Computed values

Crystal  Space group  System  Method  Remark  Result
Mg₂Hg₃Zn₂Te₇  R3m  -  DFT-r2SCAN  -  V/N 33.0 Å3/atom
HfPtSSe₃  Cm  -  rev-vdW-DF2  -  threshold energy for strong absorption (10 per micrometer) 1.119 eV; power reflection coefficient at 589 nm 40.79 %; real part of the complex refractive index at 589 nm 3.472; imaginary part of the refractive index at 589 nm 1.859; real part of the complex refractive index at 193 nm 1.682; imaginary part of the refractive index at 193 nm 1.992
PdPt₃GeSi₃  R3m  -  DFT-HSE06  -  calculated band gap Eg 0.00 eV
Ti₂MoRuN₄  P-6m2  -  DFT-r2SCAN  -  formation energy per atom -0.81 eV/atom
Nb₆W  C2/m  -  PET-OMat-S (machine-learned potential)  -  formation energy per atom 0.00 eV/atom
Ti₃Nb₂V₂  C2/m  -  DFT-r2SCAN  -  electronic DOS in a window of about ±0.2 eV centered on the Fermi energy 1.402 states/eV per atom
orthorhombic nickel monogermanide  Pnma  +3.6% shear, axes [100] and [001]  PBEsol+DMFT  -  largest persistent d-electron local moment in the paramagnet 0.037 μ_B; maximum short-time (τ = 0) d-shell moment 0.986 μ_B; quasiparticle mass renormalisation 1.157
C5N4  R3c  -  HSE06+D3(BJ)  -  V/N 14.4 Å3/atom
CuRuTa₂  P4/mmm  -  MS-PBEl  -  electronic DOS in a window of about ±0.4 eV centered on the Fermi energy 0.851 states/eV per atom
VMnFeGa  F-43m  -  MS-B86bl  doubtful  electronic DOS in a window of about ±0.2 eV centered on the Fermi energy 0.594 states/eV per atom; average band velocity magnitude at EF 2.007 10⁵ m/s; spin polarization ratio near the Fermi energy -92.46 %; highest spin magnetic moment among all atomic sites 1.238 μ_B
Fe₃PtPdNi₇  Fmmm  Fmmm atomic arrangement with 100% mixed pairs  DFT-r2SCAN  -  electronic DOS in a window of about ±0.4 eV centered on the Fermi energy 0.632 states/eV per atom; spin polarization ratio near the Fermi energy -57.00 %; highest spin magnetic moment among all atomic sites 3.342 μ_B; total energy with respect to the Pmm2-ordered phase -2.597 meV atom⁻¹
Al2PAs  Pmn21  +2.4% uniaxial strain along [010], other dimensions held  mBJ  -  calculated band gap Eg 2.15 eV